{"formula": "CeRu4B4", "sg": "No. 142", "xc": "r²SCAN", "volume-normalized absorption cross section of a small nanosphere in water (400–700 nm) [μm²/μm³]": 10, "volume-normalized absorption cross section of a small nanosphere in water (700–1350 nm) [μm²/μm³]": 2.6}
{"formula": "La2Ag2Au", "sg": "No. 38", "xc": "r²SCAN", "imaginary part of the interband dielectric function at 3 eV": 7.1, "imaginary part of the interband dielectric function at 5 eV": 6.6}
{"formula": "TiMnFe", "sg": "No. 74", "xc": "r²SCAN", "saturation magnetic polarisation Js [T]": 0.92, "spin polarization at EF [%]": 62}
{"formula": "Ba8In3", "sg": "No. 221", "xc": "r²SCAN", "average Ba Bader charge [e]": 0.85, "average In Bader charge [e]": -2.28}
{"formula": "TaH", "sg": "Cccm", "observed": "TaH (phase not stated): density 15.1 g/cm³ (298 K)", "xc": "r²SCAN", "shear modulus [GPa]": 76.6, "E-modulus [GPa]": 205, "Poisson's ratio": 0.34, "volumetric mass density [g cm⁻³]": 14.8, "B [GPa]": 212, "A^U": 0.14}
{"formula": "CsSeO3F", "sg": "P21/c", "xc": "r²SCAN", "electron density-of-states effective mass [mₑ]": 0.72, "CB effective density of states at 300 K [cm⁻³]": 1.5e+19, "E_CB2 − E_CB1 [eV]": 0.66, "effective mass of holes [mₑ]": 49, "density of states effective mass of holes [mₑ]": 27, "effective density of states for holes at T = 300 K [cm⁻³]": 3.5e+21}
{"formula": "MgZn7O8", "sg": "No. 156", "xc": "r²SCAN", "hole effective mass in the ab plane [mₑ]": 1.8, "hole effective mass along [001] [mₑ]": 3.0}
{"formula": "ScAg2Zn6", "sg": "No. 71", "xc": "r²SCAN", "Re(ε) at 633 nm": -10, "absorptive part ε2 of the complex permittivity for 633 nm light": 22}
{"formula": "La4Ni3Pb4", "sg": "No. 146", "xc": "r²SCAN", "bulk elastic modulus [GPa]": 53}
{"formula": "C10H10Cl2N6O2Zn", "sg": "No. 11", "xc": "r²SCAN+rVV10 shifted to the HSE06 gap", "absorption threshold for vertical transitions at α = 1 μm⁻¹ [eV]": 3.98, "calculated absorption threshold measured from the band-gap energy [eV]": 0.15, "absorption threshold for vertical transitions at α = 10 μm⁻¹ [eV]": 4.16, "linear absorption coefficient (direct transitions, 589 nm) [per μm]": 0.00, "theoretical maximum power conversion efficiency of a 0.5 μm thick solar cell from direct absorption [%]": 0.1}
{"formula": "C16H20FeLiN", "sg": "No. 2", "xc": "r²SCAN + SOC", "spin splitting of the valence band [meV]": 0.00, "valence-band spin-splitting constant [eV Å]": 0.00, "SOC-induced conduction-band spin splitting [meV]": 0.00, "SOC-induced spin-splitting parameter α (conduction band) [eV Å]": 0.00}
{"formula": "LiInGe2O6", "sg": "C2/c", "xc": "r²SCAN", "electron density-of-states effective mass [mₑ]": 0.35, "CB effective density of states at 300 K [cm⁻³]": 5.3e+18, "E_CB2 − E_CB1 [eV]": 2.76, "effective mass of holes [mₑ]": 2.9, "density of states effective mass of holes [mₑ]": 3.3, "effective density of states for holes at T = 300 K [cm⁻³]": 1.5e+20}
{"formula": "RhPt6In", "sg": "No. 12", "xc": "HSE06", "calculated band-gap energy [eV]": 0.00}
{"formula": "LaPdIrO6", "sg": "P-31c", "xc": "r²SCAN", "ab-plane effective electron mass [mₑ]": 14, "me* along c [mₑ]": 37}
{"formula": "Mg2PdO4", "sg": "No. 74", "xc": "r²SCAN", "stiffness coefficient c11 [GPa]": 236, "stiffness coefficient c12 [GPa]": 79.5, "stiffness coefficient c13 [GPa]": 119, "stiffness coefficient c22 [GPa]": 300, "stiffness coefficient c23 [GPa]": 127, "stiffness coefficient c33 [GPa]": 200}
{"formula": "Hf2ON2", "sg": "No. 1", "xc": "r²SCAN", "occupation n_5d per Hf atom": 1.9, "band center ε_5d − E_VBM of occupied Hf states [eV]": -3.38, "occupation n_2p per O atom": 5.0, "band center ε_2p − E_VBM of occupied O states [eV]": -4.12, "occupation n_2p per N atom": 4.2, "band center ε_2p − E_VBM of occupied N states [eV]": -2.22}
{"formula": "Sc3CAs", "sg": "No. 63", "xc": "r²SCAN", "formation energy [eV atom⁻¹]": -1.02}
{"formula": "Ba3Si5", "sg": "No. 63", "xc": "r²SCAN", "450 nm reflectance [%]": 36, "550 nm reflectance [%]": 36, "633 nm reflectance [%]": 33, "650 nm reflectance [%]": 33}
{"formula": "Zr2CrNi9", "sg": "P4/mmm", "xc": "r²SCAN", "imaginary part of the interband dielectric function at 3 eV": 24, "imaginary part of the interband dielectric function at 5 eV": 7.3}
{"formula": "Ta3Al2N", "sg": "No. 213", "xc": "r²SCAN", "average Ta Bader charge [e]": 0.48, "average Al Bader charge [e]": 0.19, "average N Bader charge [e]": -1.80}
{"formula": "CoRh7", "sg": "Fm-3m", "xc": "r²SCAN", "saturation magnetic polarisation Js [T]": 0.44, "spin polarization at EF [%]": -12}
{"formula": "Zn4Ga5Al2", "sg": "C2/m", "xc": "r²SCAN", "color coordinate L*": 93, "a*": 0.00, "CIELAB yellow-blue coordinate b*": -1, "metric chroma C*ab": 1}
{"formula": "Pd4InAl3", "sg": "No. 166", "xc": "r²SCAN", "volume-normalized absorption cross section of a small nanosphere in water (400–700 nm) [μm²/μm³]": 32, "volume-normalized absorption cross section of a small nanosphere in water (700–1350 nm) [μm²/μm³]": 1.6}
{"formula": "YPtSn", "sg": "P-62m", "xc": "r²SCAN", "remark": "metallic, and in good metals electrons carry most of the heat", "electronic part of the thermal conductivity at 300 K derived from the electrical resistivity via the W–F law [W/m-K]": 25, "Pugh ratio (K/G)": 1.99, "P-wave velocity VP [km/s]": 4.39, "transverse wave speed cT [km/s]": 2.40, "Debye-averaged speed of sound [km/s]": 2.68, "TD [K]": 286, "theoretical minimum κL [W/m-K]": 0.66}